DFT results

Crystal, Symmetry, System, Theory, Remark, Result
SiC, P63mc, "interstitial Na at the triple Shockley stacking fault (5,3) on (0001), 4H polytype, Zhdanov numbers counted towards the Si face, charge +1, relative to its lowest site in the bulk on the polar fault's lower-energy side", r2SCAN (VASP), not checked against measurements; uncertain by about 0.01 eV from the potential step across the fault, "relative defect energy ΔE at a site neighbouring 4 C, 0.3 Å from the fault mid-plane on the cation-face side 1.572 eV; E_site (0.3 Å from the fault midplane toward the anion face, neighbors: 4 Si + 6 C) 1.951 eV; site energy at 2.2 Å from the fault center toward the anion face, next to 4 C 1.525 eV; E_site (2.5 Å from the fault midplane toward the cation face, neighbors: 3 C + 3 Si) 0.190 eV; E_site (2.8 Å from the fault midplane toward the anion face, neighbors: 4 Si + 6 C) 1.906 eV; site energy at 4.7 Å from the fault center toward the anion face, next to 4 C 1.459 eV"
Ge, Fd-3m, "interstitial He at the coherent twin boundary on (111), charge 0, relative to its lowest site in the bulk", r2SCAN (VASP), not checked against measurements, "site energy ΔE for 6-fold Ge coordination, 0.0 Å from the central plane of the planar defect -0.284 eV; site energy ΔE for 4-fold Ge coordination, 3.7 Å from the central plane of the planar defect 0.004 eV"